MnRh4 (I4/m) / DFT-r2SCAN / shear elastic modulus: 123 GPa / Young's modulus E: 314 GPa
Cs2SbBr5 (No. 107), wavelength: 200, thickness: 2000, diameter: 80, bias: 5, gap: HSE06, bands: semilocal / a photodiode's simulation (drift-diffusion, with HSE06's gap and AMSET on r²SCAN's bands) / photodiode cut-off frequency: 0.26 GHz / QE at 200 nm: 100 % / efficiency-bandwidth product: 0.26 GHz / saturation photocurrent per unit area: 12.7 A/cm²
Hg2GeSe4 (No. 82) / r²SCAN+rVV10 / density: 7.09 g cm⁻³ / energy above the convex hull of competing phases: -15 meV atom⁻¹ / cohesive energy per atom: 2.61 eV per atom [observed: density 7.179 g/cm³ (tetragonal, low-temperature modification, calculated from X-ray cell)]
CuSc5S8 (No. 216) / DFT-r2SCAN / optical dielectric constant calculated with r2SCAN: 7.31
Na2AsTe2 (No. 19) / the Bethe-Salpeter equation (on r²SCAN's bands) / BSE binding energy of the lowest singlet exciton: 0.252 eV / exciton singlet–triplet splitting: 98.5 meV / oscillator strength of the first bright exciton along its strongest polarization direction: 1.0 per nm³ / total oscillator strength f_tot of the first bright exciton: 0.34 per nm³ / energy of the first non-dark singlet exciton relative to the lowest singlet: 0.000 meV / energy offset ΔE of the lowest optically bright exciton from the lowest singlet state: 0.000 meV
L21 GdAg2In / r²SCAN, with independent particles / imaginary refractive index k of the film at 193 nm: 1.82 / real part of the film's complex refractive index at 193 nm: 1.06
SrP2 (No. 14) / AMSET without the carriers' screening of phonons (r²SCAN's bands fitted to HSE06's, with spin-orbit coupling) / electron mobility at 600 K (AMSET): 17 cm²/(V s) / AMSET power factor at 600 K and optimal electron doping: 4.4 μW/(cm K²) / S (AMSET, n_e = 10¹⁹ cm⁻³, T = 600 K): -322 uV/K / ZT at optimal n-type doping (T = 600 K, assumed κ_L): 0.22 / electron drift mobility along the second-best axis at T = 600 K from AMSET: 11 cm²/(V s) / polar optical phonon scattering rate of electrons in the pure crystal at 600 K: 171.3 per ps
Zr3TaN2 (P4/nmm) / DFT-r2SCAN / middle principal plasma frequency normalised by the highest: 1 / solar absorptivity of a planar surface: 40 % / daylight transmittance at a film thickness of 10 nm: 31 % / plasmonic FOM (−Re ε/Im ε) at 633 nm: 0.31 / 633 nm reflectivity: 56 % / variation of reflectance R with polarisation at 633 nm: 2 points
Ga2CS (No. 122), temperature: 300 / Boltzmann equation in PET-MAD, on a structure that the potential relaxed and DFT didn't / average κ_L at room temperature (MLIP, BTE): 21.75 W m⁻¹ K⁻¹ / BTE-calculated κ_latt in the direction of easiest heat flow at room temperature (ML interatomic potential): 25.85 W m⁻¹ K⁻¹ / MLIP-BTE phonon thermal conductivity at room temperature, minimised over all directions: 19.70 W m⁻¹ K⁻¹ / ratio of maximum to minimum directional lattice thermal conductivity at room temperature from the Boltzmann transport equation with a machine learning interatomic potential: 1.31 / Tr(κ_L)/3 of the isotope-pure crystal at room temperature from the phonon Boltzmann equation with an ML interatomic potential: 22.36 W m⁻¹ K⁻¹ / average fractional linewidth Γ/ω at room temperature from the phonon BTE with an ML potential: 0.61 %
LiCo6Ge6 (P6/mmm), (20-23) surface / DFT-r2SCAN / surface energy γ: 1.64 J m-2
HoAu3Al7 (R-3c), (01-12) surface / r²SCAN+rVV10 / surface energy γ: 1.59 J m-2
Pd4Ag3 (No. 166) / DFT-r2SCAN / transport spin polarisation P_t (negative for minority spin): 0.00 % / minimum directional plasma frequency: 4.97 eV / plasma frequency maximized over polarization directions: 6.35 eV / ρλ product: 9.1 10⁻¹⁶ Ω m² / (ρλ)_min (best transport axis): 7.3 10⁻¹⁶ Ω m² / (ρλ)_max (worst axis): 17.9 10⁻¹⁶ Ω m²